Calculated properties

9R-barium manganite / DFT (r2SCAN) / ρ_calc 6.19 g/cm^3 / energy relative to competing phases -28 meV per atom / atomization energy per atom 5.38 eV/atom [experiment: BaMnO3 (β, hexagonal, P63/mmc): density 6.11 g/cm³ (X-ray density)]
cubic TiW (space group Pm-3m, no. 221) / DFT (r2SCAN) / ρ_calc 12.15 g/cm^3 / atomization energy per atom 6.19 eV/atom / N(EF) 1.71 per eV per atom